Computed values

r²SCAN predicts that the (0 0 1) facet of LiSSn (C2/m) has a surface formation energy of 0.36 J/m^2. r²SCAN predicts that F4O5Ta3 (P2_1) has a volume of 15.3 Å³/atom. r2SCAN+U predicts that O4TiV (Pc) has a formation energy from the elements of -2.86 eV atom⁻¹. r2SCAN with independent particles and r2SCANh's gap, at long wavelengths predicts that As8HgSi4Zn3 (P-4) (gap: own, wavelength: 589, thickness: 500) has a zero-frequency IPA refractive index n(0) of 3.28 and a long-wavelength birefringence in the independent-particle approximation of 0.003. r2SCAN+rVV10 gives the (0001) surface of Ba2Cu3 (R-3m) a work function Φ of 2.66 eV. HSE predicts that TlBF4 (Pnma) has a calculated direct band gap of 6.85 eV and a bandgap calculated with spin–orbit coupling (SOC) of 6.49 eV. phonons alone in PBEsol, with the spins held in order, at 300 K gives MnFeNi6 (P4/mmm) a mean free path of conduction electrons at 300 K limited by lattice vibrations alone of 26.5 nm and a resistivity due to electron-phonon scattering at 300 K of 5.95 uOhm cm. r²SCAN gives Bi3CuHo5 (P6_3/mcm) a mass density of 10.76 g/cm3, a formation energy ΔEcp relative to the most competing phases of 54 meV/atom and a N(EF) of 0.88 per eV per atom.